We ran WC on rhombohedral YLiK2I6 (space group R3) and found that its directionally averaged hole effective mass (harmonic mean) is 1.786 mₑ.
We ran DD-r2SCANH on Cd3HgSe4 (space group R3m) and found that its calculated minimum direct band gap is 1.017 eV.
When tetragonal SiS2 (space group I-42d) (-0.8% biaxial strain in the (100) plane) is calculated with HSE06+BSE, the refractive index n at 589 nm with electron-hole interaction is 2.522.
We ran PET-OMAD-S (machine-learned potential) on orthorhombic HfSnSi2O8 (space group Cmm2) and found that its lowest zone-centre optic mode frequency (negative when imaginary) is 68.89 cm⁻¹.